Computed values

| Formula | System | Functional | Result |
|---|---|---|---|
| [GeF2(OH)2(H2O)2](aq) | singlet octahedral complex | B3LYP-D4/C-PCM with 12 explicit outer waters | average Ge–F bond length 1.856 Å; ⟨r(Ge–OOH)⟩ 1.837 Å; mean Ge–O(water) bond distance 1.971 Å; number of H-bonds donated to outer-shell waters 5; H-bond count with outer waters (solute as acceptor) 5 |
| [GeF6]2− in water | singlet octahedral complex | B3LYP-D4/C-PCM with 12 explicit outer waters | average Ge–F bond length 1.829 Å; number of H-bonds donated to outer-shell waters 0.00; H-bond count with outer waters (solute as acceptor) 7 |
| aqueous [GeF3(OH)2]⁻ | trigonal bipyramidal, singlet | B3LYP-D4/C-PCM with 12 explicit outer waters | average Ge–F bond length 1.836 Å; ⟨r(Ge–OOH)⟩ 1.777 Å; number of H-bonds donated to outer-shell waters 2; H-bond count with outer waters (solute as acceptor) 5 |
| [GeF(OH)3(H2O)](aq) | trigonal bipyramidal, S = 0 | B3LYP-D4/C-PCM with 12 explicit outer waters | average Ge–F bond length 1.849 Å; ⟨r(Ge–OOH)⟩ 1.790 Å; mean Ge–O(water) bond distance 2.015 Å; number of H-bonds donated to outer-shell waters 5; H-bond count with outer waters (solute as acceptor) 5 |